Calculated properties

r2SCAN meta-GGA predicts that MgZnO2, Pmc2₁ phase, with 12.5% of Mg replaced by Sn (2.6 × 10^21 cm^-3) (neutral dopants arranged periodically in an ordered alloy, fixed undoped r2SCAN cell, without spin-orbit interaction) (remark: not checked against measurements; the host is distorted throughout the cell) has a computed mean energy of the Sn s level in the gap (above the valence band edge) of 1.47 eV, a computed bottom of the Sn s level in the gap (above the valence band edge) of 1.20 eV, a computed top of the Sn s level in the gap (above the valence band edge) of 1.61 eV, a filling of the Sn s level in the gap of 100 % and a share on Sn of the Sn s level in the gap of 30 %.